Simulation summary

| Formula | Case | Functional | Remark | Result |
|---|---|---|---|---|
| low-density amorphous InGaZnO$_4$ (4.75 g/cm³) | Zn atom (bonded to 4 O; 3.81 Å from the defect) at interstitial H (charge -1; as H on metal; nearest metals Zn at 1.6 Å, In at 2.5 Å, Zn at 2.7 Å, Zn at 3.0 Å and In at 3.1 Å) | DFT-r2SCAN | such values missed their lab check; a learned potential made the glass; usually not the lowest form at this charge; includes a lasting rearrangement of the glass | QCC C_Q for Zn-67 -17.6 MHz; asymmetry parameter η of the electric field gradient tensor 0.89 |
| amorphous multicomponent oxide with In, Ga and Zn cations in a mole ratio of 1:1:2 | Zn atom (bonded to 4 O at 1.87 to 2.12 Å), pristine structure from quench run 6 | HSE06 on r²SCAN geometries | such values missed their lab check; a learned potential made the glass | QCC C_Q for Zn-67 26.4 MHz |
| In-Zn-O in the amorphous phase (In:Zn at. ratio 1:3) | Zn atom (bonded to 4 O; 3.76 Å from the defect) at interstitial H (charge +1; as a hydroxyl; nearest metals Zn at 2.4 Å, Zn at 2.4 Å, Zn at 2.4 Å, In at 2.5 Å and In at 2.7 Å) | DFT-r2SCAN | such values missed their lab check; a learned potential made the glass | QCC C_Q for Zn-67 -17.5 MHz; asymmetry parameter η of the electric field gradient tensor 0.46 |
| amorphous multicomponent oxide with In, Ga and Zn cations in a mole ratio of 1:1:4 | Zn atom (bonded to 4 O; 2.79 Å from the defect) at interstitial H (charge -1; as H on metal; nearest metals Zn at 1.6 Å, Zn at 1.9 Å, Zn at 2.6 Å, Zn at 2.8 Å and Zn at 2.9 Å) | LAK on r²SCAN geometries | such values missed their lab check; a learned potential made the glass; usually not the lowest form at this charge; includes a lasting rearrangement of the glass; the sign means little, as η is near 1 | QCC C_Q for Zn-67 -14.0 MHz |
| amorphous multicomponent oxide with In, Ga and Zn cations in a mole ratio of 3:1:2 | Zn atom (bonded to 4 O; 3.78 Å from the defect) at an O vacancy holding one H (charge +1; as H on metal; the missing O was bonded to 3 In and 1 Zn; nearest metals Zn at 1.7 Å, In at 2.2 Å, In at 2.5 Å, In at 2.6 Å and In at 3.4 Å) | LAK on r²SCAN geometries | such values missed their lab check; a learned potential made the glass; includes a lasting rearrangement of the glass | QCC C_Q for Zn-67 30.4 MHz |